With DFT (PBEsol), we obtain for ordered Sn0.25Si0.75 (R3m, rhombohedral) (+0.5% uniaxial strain along [11-20]) a minimum optical phonon frequency ω_min at the Γ point (imaginary modes negative) of 72.96 cm⁻¹.

With DFT-LDA, we obtain for a sheet of GeSe (-3% biaxial strain in its plane) a minimum optical phonon frequency ω_min at the Γ point (imaginary modes negative) of 68.61 cm⁻¹.

With DFT (PBEsol), we obtain for a two-dimensional crystal of SnO a minimum optical phonon frequency ω_min at the Γ point (imaginary modes negative) of 94.37 cm⁻¹.

With PW91, we obtain for ordered Cd0.5Hg0.5Se (P-4m2, tetragonal) a minimum optical phonon frequency ω_min at the Γ point (imaginary modes negative) of 28.19 cm⁻¹.

With rigid-ion Morse (force field), we obtain for ordered Sn0.5Si0.5O2 (P21, monoclinic) (remark: doubtful: it relaxed to a cell whose proportions differ from the given one's by over 8%) a minimum optical phonon frequency ω_min at the Γ point (imaginary modes negative) of 104.4 cm⁻¹.

Calculations on a sheet of SnSSe (-1.2% biaxial strain in its plane) with PET-MAD-S 1.6+D3(BJ) (machine-learned potential) yield a minimum optical phonon frequency ω_min at the Γ point (imaginary modes negative) of 134.8 cm⁻¹.

With PET-OMat-S+D3(BJ) (machine-learned potential), we obtain for ZrGeTe (P4/nmm, tetragonal) (+2.4% uniaxial strain along [001]) a minimum optical phonon frequency ω_min at the Γ point (imaginary modes negative) of 96.54 cm⁻¹.

With MACE-MPA-0 (machine-learned potential), we obtain for ScBiAl2O6 (R3) a minimum optical phonon frequency ω_min at the Γ point (imaginary modes negative) of 113.8 cm⁻¹.

With PET-OMAD-S (machine-learned potential), we obtain for Ti3VC2N2 (R3m, rhombohedral) a minimum optical phonon frequency ω_min at the Γ point (imaginary modes negative) of 153.1 cm⁻¹.

With DFT-LDA, we obtain for rutile SnO2 (P42/mnm, tetragonal) a minimum optical phonon frequency ω_min at the Γ point (imaginary modes negative) of 95.06 cm⁻¹.

With CHGNet 0.3.0 (machine-learned potential), we obtain for a sheet of WSeTe (+2% biaxial strain in its plane) a minimum optical phonon frequency ω_min at the Γ point (imaginary modes negative) of 93.28 cm⁻¹.

Calculations on CdInAlO4 (R3m, rhombohedral) (-0.5% uniaxial strain along [0001]) with DFT (PBEsol) yield a minimum optical phonon frequency ω_min at the Γ point (imaginary modes negative) of 68.60 cm⁻¹.

With r2SCAN meta-GGA, we obtain for L10 CuNi (P4/mmm, tetragonal) a minimum optical phonon frequency ω_min at the Γ point (imaginary modes negative) of 196.7 cm⁻¹.

Calculations on Pb3SnRu2O9 (P4/mmm, tetragonal) with MACE-MPA-0 (machine-learned potential) yield a minimum optical phonon frequency ω_min at the Γ point (imaginary modes negative) of -81.84 cm⁻¹.

With SevenNet-0 (machine-learned potential), we obtain for MoCo3 (Pm-3m, cubic) (on the lattice of TaCo3) a minimum optical phonon frequency ω_min at the Γ point (imaginary modes negative) of 126.7 cm⁻¹.

With PET-MAD-S 1.6 (machine-learned potential), we obtain for CsLuSeTe (Pmm2, orthorhombic) a minimum optical phonon frequency ω_min at the Γ point (imaginary modes negative) of 25.24 cm⁻¹.

Calculations on InAl2Sb3 (P3m1, trigonal) with DFT (PBE) yield a minimum optical phonon frequency ω_min at the Γ point (imaginary modes negative) of 37.31 cm⁻¹.

Calculations on ordered AlAs0.5P0.5 (P-4m2, tetragonal) with DFT (PBE) yield a minimum optical phonon frequency ω_min at the Γ point (imaginary modes negative) of 120.9 cm⁻¹ and an ε_∞ (isotropic average) of 8.798.

With PET-OMAD-S (machine-learned potential), we obtain for MgHgSeTe (R3m, rhombohedral) a minimum optical phonon frequency ω_min at the Γ point (imaginary modes negative) of 20.65 cm⁻¹.

With MACE-MPA-0 (machine-learned potential), we obtain for a two-dimensional crystal of WSSe (-0.75% biaxial strain in its plane) a minimum optical phonon frequency ω_min at the Γ point (imaginary modes negative) of 177.4 cm⁻¹.

Calculations on Mg4SSe2Te (P3m1, trigonal) with MACE-MPA-0 (machine-learned potential) yield a minimum optical phonon frequency ω_min at the Γ point (imaginary modes negative) of 22.52 cm⁻¹.

With MACE-MPA-0 (machine-learned potential), we obtain for CsCl-type PdAl (+1% biaxial strain in the (110) plane, other dimensions held) a minimum optical phonon frequency ω_min at the Γ point (imaginary modes negative) of 188.1 cm⁻¹.

Calculations on Na2MgSn (P63/mmc) (-1% uniaxial strain along [0001]) with DFT (PBEsol) yield a minimum optical phonon frequency ω_min at the Γ point (imaginary modes negative) of 47.99 cm⁻¹.

With rVV10, we obtain for FeNbTe2Se2 (P-6m2, hexagonal) a minimum optical phonon frequency ω_min at the Γ point (imaginary modes negative) of 14.24 cm⁻¹.